Simulation summary

crystal	symmetry	system	functional	remark	equilibrium activation energy of diffusion by Ir vacancies, from its most stable site (Ir-rich) [eV]	equilibrium activation energy of diffusion by Ir vacancies, from its most stable site (O-rich) [eV]
iridium oxide	P4_2/mnm, no. 136	V impurity, rich limits from the elemental reference phases or the onset of spontaneous vacancy formation, neglecting secondary compound phases	r2SCAN	this method missed its lab check	8.21	5.36